Simulation summary

clean NiAl(110) surface, I atom (bonded to 2 Ni and Al of the surface; one of 3 alike) of reacted SiI4 (split into Si (on Al and Ni) and 4 × I (on Al and Ni)), adsorbed at an areal density of 1.08/nm² by r2SCAN+rVV10 (remark: other products may be lower) -> interatomic distance of the I-Ni bond (adsorbate to substrate) 2.66 Å, interatomic distance of the I-Al bond (adsorbate to substrate) 2.81 Å, height along the surface normal, measured from the adsorbate-free slab's topmost heavy atom 2.1 Å